DFT results

| Compound | Space group | Method | Remark | Result |
|---|---|---|---|---|
| Al3AgY4 | P4/mmm | DFT-r2SCAN | - | interband ε2 at 0.5 eV 32; interband ε2 at 0.75 eV 25; interband ε2 at 1 eV 30; interband ε2 at 1.25 eV 27; interband ε2 at 1.5 eV 29; interband ε2 at 2 eV 27 |
| Bi2Rb2CsCl9 | P-3m1 | r2SCAN+rVV10 shifted to the HSE06 gap | - | long-wavelength index of refraction 1.90; optical permittivity ε_opt 3.61; index of refraction n for 589 nm light 1.97; double refraction at long wavelengths 0.011; optical anisotropy Δn (589 nm) 0.013; V-number 16 |
| AuMg6Li2 | P-3m1 | DFT-r2SCAN | - | unscreened Drude plasma frequency ħω_p 6.41 eV; lowest bare plasma energy over all polarisations 6.12 eV; energy of the lowest plasmon mode 10.35 eV; plasmonic quality factor −ε1/ε2 at 633 nm 1.1; solar absorptance of an opaque sample 24 %; visible transmittance T_vis at a film thickness of 10 nm 21 % |
| WNb2Se2S4 | Cm | r2SCAN+rVV10 | - | Vzz at the W nucleus -17.6 ×10²¹ V/m²; EFG asymmetry parameter η at the W site 0.01 |
| ScAsSe | Pnma | DFT-HSE06 | - | calculated minimum direct band gap 1.07 eV; calculated Eg (with SOC) 0.41 eV |
| Ca3Cd4ZnO8 | C2/m | DFT-r2SCAN | - | electron effective mass mn* (density of states) 0.27 m₀; effective DOS Nc (T = 300 K) 3.5e+18 cm^-3; splitting between the lowest and second-lowest conduction bands 3.49 eV; hole effective mass mp* 1.1 m₀; hole DOS effective mass 3.5 m₀; effective density of states in the valence band at 300 K 1.6e+20 cm^-3 |
| MgCs2H4 | I4/mmm | DFT-r2SCAN | - | average Bader volume per Cs atom 37.0 Å3; average Bader volume per Mg atom 6.5 Å3; average Bader volume per H atom 14.1 Å3 |
| (H3O)(HF)3F | P-1 | r2SCAN+rVV10 | - | energy offset between the first and second valence bands 0.05 eV |
| LiNaGeBr4 | Imma | DFT-r2SCAN | - | non-SOC r2SCAN band gap 2.91 eV |
| ordered Cs0.5Na0.5H | P4/nmm | DFT-r2SCAN | - | formation enthalpy -0.27 eV per atom |
| BaCoCO3F2 | P6_3 | r2SCAN+U | - | elastic constant C11 132 GPa; elastic constant C12 73.0 GPa; elastic constant C13 37.3 GPa; elastic constant C33 81.8 GPa; elastic constant C44 32.4 GPa |
| Ru3Y2 | Cmce | DFT-r2SCAN | - | CIE L* 80; redness (a*) 1; color parameter b* -2; C* (CIELAB color) 2 |
| Sr(SCN)2 | C2/c | DFT-r2SCAN | - | elastic shear modulus 15.3 GPa; Young's modulus 38.7 GPa; Poisson's ratio σ 0.26; crystal density 2.52 g/cm³; bulk modulus (K) 24.8 GPa; elastic anisotropy (universal index) 1.0 |
| AgSbCl4 | C2/c | r2SCAN+rVV10 | - | in-plane electron effective mass 0.97 m₀; electron effective mass mn* (density of states) 2.7 m₀; effective DOS Nc (T = 300 K) 1.1e+20 cm^-3; splitting between the lowest and second-lowest conduction bands 0.20 eV; hole effective mass mp* 0.79 m₀; in-plane mh* 0.66 m₀ |
| VGe2 | I4/mmm | DFT-r2SCAN | - | elastic shear modulus 115 GPa; Young's modulus 273 GPa; Poisson's ratio σ 0.19; crystal density 7.50 g/cm³; bulk modulus (K) 145 GPa; elastic anisotropy (universal index) 0.92 |
| Al2TeSe4 | I4/m | r2SCAN + SOC | - | energy separation of the spin-split valence bands 0.00 meV; coefficient α of the SOC-induced valence-band spin splitting 0.00 eV Å; conduction-band spin splitting 0.00 meV; conduction-band spin-splitting constant α 0.00 eV Å |
| Sn2Sr6O | P2_1/c | r2SCAN + SOC | - | energy separation of the spin-split valence bands 0.00 meV; coefficient α of the SOC-induced valence-band spin splitting 0.00 eV Å; conduction-band spin splitting 0.00 meV; conduction-band spin-splitting constant α 0.00 eV Å |
| ScRb3F6 | Fm-3m | DFT-r2SCAN | - | electron effective mass mn* (density of states) 0.53 m₀; effective DOS Nc (T = 300 K) 9.7e+18 cm^-3; splitting between the lowest and second-lowest conduction bands 0.90 eV; hole effective mass mp* 13 m₀; hole DOS effective mass 31 m₀; effective density of states in the valence band at 300 K 4.3e+21 cm^-3 |
| IrRuCsAs2 | I-4m2 | DFT-r2SCAN | - | density of states at the Fermi energy including spin-orbit interaction 0.24 per eV per atom |
| RuSc2Ge2 | C2/m | DFT-r2SCAN | - | formation enthalpy -0.83 eV per atom |
| C12H12CdI2N2 | C2/c | r2SCAN+rVV10 | - | dNN(N–H) 1.02 Å; dNN(H–C) 1.08 Å; NN C–C separation 1.39 Å; dNN(N–Cd) 2.34 Å; dNN(Cd–I) 2.87 Å |
| HfCa3Si2O9 | P2_1/c | DFT-r2SCAN | - | Hf 5d orbital occupancy per atom 1.7; VBM-referenced center of mass of the occupied Hf 5d partial DOS -2.75 eV; Si 3p orbital occupancy per atom 0.9; VBM-referenced center of mass of the occupied Si 3p partial DOS -3.83 eV; O 2p orbital occupancy per atom 5.2; VBM-referenced center of mass of the occupied O 2p partial DOS -2.04 eV |
| CdF2·H2O | Cmc2_1 | r2SCAN+rVV10 | - | electron effective mass along the b axis 0.39 m₀; c-axis electron effective mass 0.42 m₀; effective mass of electrons along the crystallographic a axis 0.48 m₀ |
| C8H28AgBiBr8N4 | P-1 | r2SCAN+rVV10 | - | calculated electronic band gap 2.66 eV |
| PbCaGeO5 | C2/c | DFT-r2SCAN | - | formation enthalpy -1.94 eV per atom |
| V2BaO6 | P-31m | DFT-r2SCAN | - | electron effective mass in the ab plane 1.1 m₀ |
| CoMnSc2O6 | P21/c | r2SCAN+U | - | average spin moment ms per Co site including the moments it induces 3 μB; average spin moment ms per Mn site including the moments it induces 3 μB |
| Al2Pd7Ba3 | R-3m | DFT-r2SCAN | - | spectral width of the hyperbolic regime 0.00 eV; absorptive part ε2 of the interband dielectric function averaged from 800 to 2500 nm 27 |
| La2MnTiS6 | P21/c | DFT-r2SCAN | - | K0 78 GPa |
| TmTiO3Cl | C2/m | DFT-HSE06 | 4f levels left out | calculated electronic band gap 4.85 eV |
| AlGeSe | R-3m | r2SCAN+rVV10 | - | K0 38 GPa |
| Pd6LaCa8 | R-3 | DFT-r2SCAN | - | absorptive part ε2 of the interband dielectric function averaged from 800 to 2500 nm 37 |